Simulation summary

subsurface interstitial F under the stepped Mo(321) surface (the most weakly bound atom of an adsorbed layer of 10.8 F atoms/nm² (6 per cell), with the others left on the surface, most stable site 2.15 to 4.3 Å deep) was studied in rev-vdW-DF2, where its height h of F above the top atoms of the bare surface equals -3.91 Å, its closest fluorine–molybdenum contact distance equals 2.03 Å, its nearest-neighbor F–F distance between this atom and the rest of the layer equals 4.53 Å and its AIM atomic charge q_F equals -0.81 e.